Computed values

| compound | symmetry | method | result |
|---|---|---|---|
| C17H17NO5 | P-1 | r2SCAN+rVV10 | shortest C–H distance 1.08 Å; shortest C–O distance 1.21 Å; shortest C–N distance 1.34 Å; C–C nearest-neighbor distance 1.36 Å |
| Ca8Pt2Ga | C2/m | DFT (r2SCAN) | average Bader volume per Ca atom 18.8 Å³; average Bader volume per Pt atom 58.4 Å³; average Bader volume per Ga atom 64.2 Å³ |